bixbyite In2O3 in Ia-3, As on O's site, charge +2, spin 1/2, about C1 symmetry, nucleus: In with 5 O at 2.08 to 2.22 Å and 1 As at 2.70 Å, 2.7 Å from the atom with the most spin; PBEsol on HSE06 geometries (remark: this charge is never the stable one; the isotropic part lacks core polarization); isotropic ¹¹⁵In hyperfine coupling a 53.8 MHz; axial ¹¹⁵In hyperfine coupling b (A∥ = a + 2b) 12.3 MHz
zinc-blende InP in F-43m, N on P's site next to interstitial H, charge 0, spin 1/2, about C3v symmetry, nucleus: In with 1 H at 2.32 Å and 3 P at 2.55 Å, with the most spin; HSE06 (remark: the isotropic part lacks core polarization); isotropic ¹¹⁵In hyperfine coupling a 2134 MHz; axial ¹¹⁵In hyperfine coupling b (A∥ = a + 2b) 135 MHz